TlIn₃Te₅ (R32, rhombohedral) was studied in HSE, where its theoretical band gap equals 1.46 eV.

MoTeO6 (R-3) was studied in HSE, where its net moment equals 0.00 μB/atom.

Within HSE, GeAs₂Te₄ (R-3m, rhombohedral) is found to have a theoretical band gap of 0.48 eV.

Ba₅Bi₆O₁₈ (C2/m, monoclinic) was studied in r²SCAN, where its net moment equals 0.00 μB/atom.

ThPtAu (P-6m2, hexagonal) was studied in r²SCAN+rVV10, where its volume equals 21.9 Å³/atom.

Within r²SCAN+rVV10, 1T-RhTe2 (P-3m1) is found to have a density of 8.26 g/cm³, an energy above competing phases of 38 meV/atom, a cohesive energy of 4.05 eV/atom and a states at Fermi level of 0.53 per eV per atom. In experiments on RhTe2 (P-3m1), the density is 8.26 g/cm³ (X-ray density).

Ti2TaRe (Fm-3m) was studied in GGA-PBEsol, where its shear modulus equals 47 GPa and its Young's modulus equals 130 GPa.

Within r²SCANh, YAgO2 (R-3m) is found to have an electronic permittivity of 4.33, a lowest optical vibration at Γ of 90 cm⁻¹ and a highest vibration at Γ, with the longitudinal shift of 656 cm⁻¹.

Within phonons alone in PBEsol, with the spins held in order, at 300 K, L12 FeNi₃ (Pm-3m, cubic) is found to have a phonon-limited mean free path of electrons at 300 K of 66.3 nm and a phonon-limited resistivity at 300 K of 2.05 μΩ cm.

Within r²SCAN, Sc₅Tc₃B₄ (Pmmm, orthorhombic) is found to have a largest atomic moment of 0.69 μB, a magnetisation of 0.00 T, a size of the spin polarisation at Fermi level of 0.00 % and a lead of parallel spins over the best other order of -4 meV per magnetic atom.

Within HSE, Ga₃AlSe₄ (P3m1, trigonal) is found to have a theoretical band gap of 2.06 eV.

Cu2TiSe3 (C222) (temperature: 600, bands: hse06, carriers: holes, doping: 19) was studied in r²SCAN's bands fitted to HSE06's (with spin-orbit coupling), where its band gap of the bands used, in HSE06 with spin-orbit coupling equals 1.48 eV.

Within r²SCAN, Ti3Mn4FeCo4Ge4 (R3m) is found to have a bulk modulus of 156 GPa.

defect pyrochlore TlTaO₃ was studied in HSE, where its theoretical least direct gap equals 1.99 eV.

Within r²SCAN, TiWRe₂ (01-12) (R-3m, rhombohedral) is found to have a surface energy of 3.59 J/m2.

Within r²SCAN, Zn₃BeTe₄ (P-43m, cubic) (temperature: 300) is found to have a lattice thermal conductivity in its best direction at 300 K by the Boltzmann equation in r2SCAN of 15.35 W/(m K), a mean lattice thermal conductivity with one isotope of each element at 300 K by the Boltzmann equation in r2SCAN of 16.21 W/(m K), a share of the heat-carrying phonons' scattering that is by four-phonon collisions at 300 K by the Boltzmann equation in r2SCAN of 14.8 %, a free path beyond which half of the heat is carried at 300 K by the Boltzmann equation in r2SCAN of 197.9 nm, a lattice thermal conductivity along a at 300 K by the Boltzmann equation in r2SCAN of 15.35 W/(m K) and a lattice thermal conductivity along b at 300 K by the Boltzmann equation in r2SCAN of 15.35 W/(m K).